When MnW$_3$ in Fm-3m is calculated with PBEsol, the calculated bandgap energy is 0.00 eV.

We ran PBEsol on a (10-10)-oriented film of Ta$_2$GaC (film thickness ~8 Å, plane indexed on the ordered lattice, In replacing the outermost Ga atoms) and found that its calculated bandgap energy is 0.00 eV.

We ran HSE06@PBE on the (10-10) face of AlIn$_5$N$_6$ in P31m (5.3 Å thick) and found that its calculated bandgap energy is 1.18 eV.

When a 2D form of TiCrS$_4$ in P2/m (layer number N = 1) is calculated with HSEsol, the calculated bandgap energy is 0.00 eV.

We ran r2SCAN on a (010)-oriented film of CoNiSi$_2$ (slab thickness of about 12 Å, surface indexed in the ordered cell) and found that its calculated bandgap energy is 0.00 eV.

We ran r2SCANh on HgMg$_2$ZnS$_2$Se$_2$ in Amm2 and found that its calculated bandgap energy is 2.34 eV.

We ran HSE06@PBE on the (010) face of Li$_3$AlGa$_2$S$_3$Se$_3$ in Cm (11.0 Å thick) and found that its calculated bandgap energy is 3.05 eV.

We ran MS2 on a 2D form of BiSbSeTe$_2$ in P2/m (2-layer-thick film) and found that its calculated bandgap energy is 0.45 eV.